Relaxed structures from a DFT study of C on Si's site near the interface of SiO2 on 4H-SiC(1-100)

They can include metastable forms and reference structures, such as a clean host or a free molecule. Learned potentials proposed many of the starting structures, and made any amorphous part.

A periodic cell (C161H8O138Si223), relaxed in HSE06:
530
Lattice="12.3112 10.0772 0 -12.3112 10.0772 0 -0.1149 0.7693 25.09" pbc="T T T"
Si -4.679 5.106 0.184
Si 4.531 5.262 0.186
C -4.552 7.018 0.189
C 7.768 7.047 0.202
C -7.711 7.152 0.178
C 1.496 7.168 0.249
C 4.613 7.176 0.162
H -9.269 10.001 0.179
H 3.04 10.014 0.189
Si -4.684 15.216 0.204
Si 4.515 15.316 0.173
Si 1.482 5.278 0.33
Si 1.476 15.347 0.328
C 1.493 17.237 0.257
Si -1.563 5.115 0.372
C -1.573 7.005 0.364
Si -1.564 15.196 0.376
C -1.568 17.086 0.376
Si 3.031 2.769 1.132
Si -9.252 7.737 1.145
Si -6.144 7.731 1.06
Si 3.062 7.746 1.139
Si 6.171 7.751 1.061
Si -6.212 12.74 1.141
Si 3.021 12.838 1.131
C -6.236 14.63 1.065
C 6.071 14.624 1.052
Si -0.012 2.629 1.173
Si -3.122 2.67 1.245
C -3.156 4.513 1.151
C -0.006 4.516 1.19
C 3.039 4.662 1.197
Si -3.1 7.723 1.196
Si -0.033 7.74 1.181
Si 9.216 7.734 1.205
C -9.261 9.607 1.204
C -6.138 9.619 1.166
C -3.115 9.623 1.194
C -0.073 9.619 1.207
C 3.046 9.613 1.212
C 6.171 9.634 1.177
C 9.194 9.631 1.198
Si -0.016 12.706 1.179
Si 6.095 12.744 1.153
Si -3.124 12.751 1.244
C -3.159 14.595 1.152
C -0.011 14.592 1.194
C 3.03 14.728 1.194
Si -0.03 17.816 1.192
C -0.073 19.696 1.21
C 1.535 2.07 2.039
Si -10.805 10.254 2.048
Si -7.712 10.258 2.025
Si 4.595 10.262 2.034
C 1.528 12.144 2.046
C -7.756 12.158 2.01
C 4.548 12.159 2.014
C -1.563 2.061 2.086
Si -4.643 10.242 2.097
Si -1.585 10.241 2.108
Si 7.667 10.248 2.103
Si 10.726 10.244 2.108
Si 1.502 10.253 2.055
C -4.678 12.139 2.075
C -1.567 12.137 2.088
C 7.634 12.143 2.081
Si -6.2 5.198 2.877
Si -3.13 5.194 2.927
Si 6.113 5.2 2.883
C -6.158 7.095 2.861
C -0.025 7.088 2.945
C 3.057 7.125 2.927
C 6.152 7.1 2.86
Si -3.129 15.273 2.93
C 3.057 17.198 2.929
Si -0.026 5.187 2.958
Si 3.049 5.238 2.958
C -3.103 7.09 2.953
Si -0.027 15.263 2.962
Si 3.046 15.31 2.956
C -3.101 17.169 2.957
C -0.024 17.164 2.951
Si -1.566 2.692 3.842
Si 1.518 2.696 3.821
C -4.668 4.58 3.809
C -1.581 4.579 3.826
C 4.589 4.588 3.814
Si -7.703 7.737 3.786
Si -4.644 7.72 3.815
Si -1.562 7.718 3.839
Si 1.515 7.735 3.828
Si 4.607 7.74 3.788
Si 7.666 7.722 3.816
C -10.805 9.623 3.825
C -7.71 9.626 3.806
C 1.503 9.622 3.833
C 4.597 9.628 3.814
Si -7.736 12.774 3.801
Si -4.658 12.769 3.834
Si -1.568 12.767 3.846
Si 1.514 12.771 3.826
Si 4.57 12.773 3.804
Si 7.652 12.77 3.837
C -4.666 14.657 3.812
C -1.582 14.655 3.829
C 4.586 14.663 3.811
Si -1.561 17.797 3.841
Si 1.517 17.811 3.828
C 1.516 4.586 3.85
C -4.639 9.608 3.853
C -1.572 9.607 3.864
C 7.669 9.61 3.857
C 10.739 9.608 3.862
C 1.513 14.66 3.852
Si -0.026 0.176 4.72
C -0.025 2.074 4.712
Si -3.106 10.248 4.738
Si -9.256 10.252 4.697
Si -6.184 10.253 4.709
Si -0.028 10.252 4.73
Si 3.05 10.251 4.707
Si 6.124 10.254 4.714
Si 9.205 10.25 4.737
C -9.261 12.149 4.702
C -6.197 12.147 4.696
C -3.111 12.146 4.724
C -0.028 12.149 4.72
C 3.045 12.147 4.709
C 6.111 12.147 4.696
C 9.201 12.147 4.721
Si -4.653 5.219 5.59
Si -1.573 5.219 5.601
Si 1.509 5.221 5.622
Si 4.592 5.221 5.589
C -7.709 7.116 5.573
C -4.641 7.11 5.593
C -1.562 7.109 5.614
C 1.514 7.115 5.612
C 4.599 7.117 5.576
C 7.668 7.111 5.592
Si -4.651 15.296 5.592
Si -1.574 15.295 5.605
Si 1.507 15.297 5.623
Si 4.588 15.297 5.587
C -1.562 17.186 5.611
C 1.517 17.191 5.608
Si -0.031 2.706 6.482
C -3.107 4.592 6.485
C -0.04 4.595 6.502
C 3.057 4.594 6.501
Si -6.176 7.74 6.473
Si -3.102 7.74 6.492
Si -0.028 7.74 6.505
Si 3.061 7.739 6.486
Si 6.133 7.741 6.473
C -9.257 9.627 6.473
C -6.177 9.628 6.479
C -3.097 9.628 6.507
C -0.028 9.628 6.504
C 3.048 9.627 6.487
C 6.13 9.628 6.485
C 9.213 9.629 6.503
Si -9.263 12.78 6.472
Si -6.185 12.778 6.462
Si -3.103 12.779 6.497
Si -0.035 12.78 6.491
Si 3.042 12.778 6.479
Si 6.122 12.777 6.462
Si 9.209 12.78 6.492
C -6.189 14.666 6.473
C -3.107 14.668 6.491
C -0.043 14.669 6.505
C 3.052 14.669 6.503
C 6.118 14.665 6.47
Si -3.102 17.817 6.485
Si -0.025 17.817 6.494
Si 3.065 17.815 6.479
C -0.025 19.706 6.491
C -7.719 12.155 7.332
C 4.588 12.153 7.334
C -1.559 2.09 7.391
C 1.502 2.081 7.354
Si -10.796 10.264 7.361
Si -7.717 10.259 7.351
Si -4.64 10.264 7.369
Si -1.559 10.267 7.397
Si 1.508 10.263 7.381
Si 4.59 10.258 7.362
Si 7.67 10.264 7.367
Si 10.755 10.269 7.383
C -4.648 12.157 7.359
C -1.562 12.165 7.402
C 1.497 12.157 7.367
C 7.662 12.157 7.352
C -6.166 7.117 8.242
C 6.144 7.119 8.242
Si -6.185 15.305 8.24
Si 6.119 15.303 8.237
Si -3.103 5.231 8.263
Si -0.047 5.231 8.284
Si 3.06 5.228 8.287
C -3.098 7.124 8.269
C -0.033 7.123 8.291
C 3.065 7.122 8.275
Si -3.103 15.309 8.271
Si -0.051 15.306 8.286
Si 3.052 15.301 8.29
C -3.096 17.202 8.258
C -0.029 17.198 8.273
C 3.069 17.196 8.266
Si 1.495 2.708 9.12
C -4.657 4.598 9.095
C 1.494 4.598 9.15
Si -7.684 7.736 9.142
Si 4.625 7.737 9.147
Si -4.637 7.753 9.146
Si 7.678 7.754 9.134
C -10.796 9.636 9.133
C -7.708 9.622 9.117
C -4.633 9.64 9.138
C 4.597 9.62 9.132
C 7.681 9.639 9.137
Si -7.712 12.789 9.084
Si -4.648 12.793 9.126
Si 1.485 12.781 9.136
Si 4.593 12.784 9.086
Si 7.661 12.789 9.118
C -4.655 14.68 9.113
Si 1.52 17.826 9.136
Si -1.555 2.723 9.177
C -1.583 4.613 9.211
C 4.615 4.601 9.177
Si -1.577 7.755 9.183
Si 1.517 7.75 9.158
C -1.553 9.646 9.175
C 1.503 9.638 9.162
C 10.765 9.648 9.156
Si -1.562 12.798 9.19
C -1.585 14.689 9.221
C 1.482 14.671 9.162
C 4.606 14.674 9.175
Si -1.568 17.834 9.156
C -9.254 12.135 9.912
C 3.053 12.132 9.921
Si -9.243 10.237 9.995
Si 3.061 10.235 10.02
Si -6.179 10.275 9.992
Si -3.1 10.285 10.034
Si 6.133 10.265 10
Si 9.221 10.289 10.019
C 6.11 12.147 9.964
C -6.198 12.162 9.971
C -3.119 12.169 10.025
C 9.197 12.169 10.005
Si -0.004 20.364 10.049
C -0.006 2.112 10.093
Si -0.023 10.282 10.087
C -0.018 12.19 10.115
Si -4.666 5.24 10.84
Si 1.488 5.25 10.915
C -7.641 7.12 10.932
C -4.631 7.14 10.927
C 1.526 7.14 10.938
C 4.674 7.125 10.937
C 7.693 7.148 10.909
Si -4.665 15.326 10.864
Si 1.467 15.327 10.932
C -1.574 17.243 10.949
C 1.525 17.215 10.91
Si 4.657 5.233 10.991
Si -1.594 5.267 11.019
C -1.594 7.161 10.989
Si 4.642 15.303 10.988
Si -1.598 15.351 11.029
Si -9.265 12.795 11.608
Si 3.033 12.792 11.617
C 3.04 4.606 11.739
Si -6.237 12.778 11.727
Si 6.069 12.751 11.718
C 3.019 14.679 11.749
C -3.196 4.574 11.78
Si 3.118 7.713 11.784
Si -6.13 7.814 11.83
Si -0.027 7.775 11.813
Si 6.198 7.804 11.824
C -9.226 9.584 11.775
C 3.072 9.585 11.811
C -6.17 9.689 11.757
C -3.101 9.708 11.812
C 6.145 9.68 11.776
C 9.237 9.713 11.798
Si -3.109 12.783 11.797
Si 9.208 12.773 11.777
C -3.197 14.664 11.807
Si 3.108 17.787 11.758
Si -3.1 17.916 11.793
Si -0.014 17.867 11.771
C 0.015 19.729 11.828
Si -0.001 2.774 11.908
C -0.039 4.667 11.923
Si -3.135 7.83 11.853
C -0.022 9.64 11.881
Si -0.022 12.857 11.933
C 6.207 14.625 11.851
C -6.1 14.653 11.902
C -0.07 14.76 11.976
Si -7.715 10.293 12.64
C -7.791 12.184 12.593
C 1.605 12.156 12.647
C 4.511 12.186 12.614
C 7.611 12.191 12.639
C -1.567 2.108 12.672
C 1.627 2.08 12.65
Si -10.722 10.254 12.665
Si -4.663 10.345 12.665
Si 1.558 10.254 12.693
Si 4.594 10.293 12.665
Si 7.671 10.319 12.673
Si 10.798 10.32 12.701
C -4.709 12.216 12.652
C -1.583 12.178 12.707
Si -1.57 10.305 12.757
O -3.621 4.942 13.137
O 3.296 6.947 13.242
O -3.605 15.007 13.175
O 3.241 17.019 13.21
O -0.062 7.118 13.316
O -0.055 17.249 13.281
Si 3.003 5.354 13.44
O 6.471 7.441 13.434
O -3.229 17.618 13.405
O -5.907 7.51 13.457
O -3.325 7.566 13.477
Si 7.15 14.52 13.511
Si 2.939 15.437 13.451
Si 0.097 5.522 13.611
Si -5.141 14.541 13.602
H -1.634 2.46 13.71
H -1.658 12.548 13.738
Si 0.03 15.672 13.683
O 2.14 2.553 13.934
O 2.103 12.636 13.925
O -5.003 12.915 13.899
O 7.324 12.911 13.871
H -7.677 9.839 14.044
H 4.638 9.839 14.071
Si -8.531 12.884 14.127
Si 3.737 12.897 14.139
O 1.58 5.265 14.184
O -4.691 9.729 14.175
O 7.676 9.652 14.168
O -10.519 9.794 14.207
O 1.69 9.802 14.241
O 10.963 9.863 14.248
O 1.52 15.361 14.219
O 4.033 4.435 14.305
Si 7.78 8.023 14.261
Si -4.623 8.103 14.317
O -1.586 9.799 14.305
O 3.964 14.525 14.322
O -5.723 5.1 14.836
O -0.891 5.103 14.815
O -0.978 15.451 14.937
O -5.525 15.176 15.034
O -8.075 12.241 15.514
Si -10.438 9.05 15.635
O 4.115 12.271 15.553
Si 1.697 9.233 15.746
O 2.938 17.904 15.673
O 7.941 7.594 15.798
O 2.683 7.922 15.829
Si -0.92 19.594 15.757
O -4.566 7.812 15.904
Si -1.287 9.774 15.896
O 0.357 18.595 15.888
O 0.139 9.03 16.157
Si -0.906 4.712 16.384
O 5.066 6.526 16.426
O -1.294 11.335 16.357
Si 6.113 15.275 16.372
O -1.196 3.131 16.503
O -7.125 6.52 16.465
O 10.083 9 16.479
Si -6.194 15.35 16.5
O 11.874 10.806 16.563
Si -1.207 15.454 16.566
O -2.405 8.963 16.723
Si -8.239 7.609 16.815
Si 3.96 7.656 16.828
O -9.949 10.118 16.765
O 2.295 10.321 16.79
O -1.783 13.95 16.924
Si -8.061 12.986 16.95
Si 4.059 13.075 16.965
O -6.77 13.941 17.032
O 5.365 14.001 17.016
O -2.275 16.62 17.044
Si -3.281 17.992 16.983
O 3.046 3.973 17.121
O 0.52 5.007 17.134
O -2.126 5.45 17.112
O -7.606 9.094 17.125
O 4.603 9.156 17.095
O 2.808 14.101 17.103
O -4.834 5.213 17.181
Si -3.807 8.356 17.265
Si -0.977 12.581 17.322
O 0.599 12.913 17.283
O 0.295 15.478 17.288
Si -0.435 2.047 17.425
O -5.015 15.658 17.627
O 1.072 2.522 17.728
Si -8.658 10.191 17.755
Si 3.592 10.29 17.761
Si 1.331 14.277 17.75
Si 1.617 4.035 17.85
Si -3.488 5.473 17.98
O -4.687 9.506 18.047
O -8.105 11.708 17.956
O 4.104 11.814 17.999
O 8.14 8.802 18.095
O 3.256 17.241 18.147
O 3.276 7.185 18.218
O -3.604 7.09 18.303
C -4.349 15.149 18.669
O -1.273 12.158 18.838
O -1.109 1.938 18.873
O -4.498 13.841 18.886
O -3.446 4.239 19.067
O -9.044 9.597 19.22
O 3.207 9.67 19.211
O 1.62 14.353 19.345
O -3.648 15.852 19.339
O 1.867 4.431 19.391
Si 8.173 9.877 19.413
Si -8.971 7.997 19.535
Si 3.327 8.085 19.564
O -2.82 9.69 19.632
O 9.76 9.752 19.639
Si -4.422 9.983 19.599
O 7.971 11.623 19.602
O -4.687 11.57 20.033
O -7.537 7.62 20.153
O 4.785 7.801 20.178
Si 8.57 13.136 20.193
O 2.055 7.676 20.443
O -0.63 8.188 20.367
O 7.091 9.163 20.433
Si -1.171 12.255 20.439
Si -4.119 13.095 20.352
O 2.095 17.65 20.438
O -0.551 18.212 20.363
Si -0.949 2.08 20.477
O -5.323 9.03 20.568
Si -1.705 9.357 20.749
O -2.597 12.903 20.842
Si -1.539 19.421 20.805
O 0.212 3.102 20.936
Si 1.216 4.367 20.867
Si 1.1 14.373 20.875
O -2.373 2.657 20.959
O -0.941 10.761 21.026
O 0.015 13.182 21.021
O 0.4 5.763 21.065
Si 0.604 7.374 21.072
Si -6.272 7.825 21.122
Si 6.1 8.013 21.082
O 11.639 10.687 21.112
O 0.378 15.804 21.108
Si 0.649 17.393 21.09
O -5.492 6.413 21.275
O 6.81 6.577 21.312
O 7.838 14.074 21.38
O -4.665 14.16 21.48
O 2.338 14.15 21.947
O 2.422 4.142 21.959
O -2.662 8.916 21.962
O 9.729 8.917 21.956
Si -4.507 5.455 22.149
Si -4.563 15.65 22.176
O -3.125 6.354 22.301
O -3.133 16.456 22.346
O 5.51 8.386 22.532
O 0.627 7.901 22.585
O -6.893 8.147 22.567
O 0.662 17.961 22.588
Si -2.979 7.805 23.054
O 2.942 8.957 23.131
Si -2.943 17.91 23.069
O -9.371 8.976 23.155
Si 2.737 4.499 23.505
Si 2.697 14.543 23.486
Si -7.835 8.864 23.636
Si 4.48 8.927 23.626
O -4.938 5.321 23.727
Si 1.415 8.783 23.66
O -11.547 10.284 23.714
O 0.773 10.293 23.703
O -7.275 10.406 23.71
O -4.997 15.483 23.746
Si 1.415 18.858 23.673
O 4.087 5.406 23.767
O 4.954 10.493 23.771
O 4.053 15.453 23.754
O 1.454 5.408 23.924
O -4.347 8.166 23.896
O 8.006 8.209 23.918
O -4.642 10.948 23.876
O -1.81 10.919 23.913
O 10.49 10.916 23.917
O 7.645 10.954 23.885
O 1.434 15.472 23.921
O -1.707 8.04 24.042
H -1.636 5.458 24.053
H -1.635 15.543 24.056
O -1.669 18.129 24.055
Si -0.333 1.017 24.587
O 2.857 3.252 24.576
Si -6.122 11.149 24.562
Si -0.323 11.1 24.583
Si 6.172 11.178 24.577
Si -3.229 11.258 24.626
Si 9.068 11.259 24.624
O 2.831 13.311 24.576
O -0.098 2.634 24.785
O -0.097 12.716 24.788
O -6.355 12.755 24.759
O 5.959 12.783 24.766
O -3.22 12.878 24.834
O 9.085 12.878 24.835
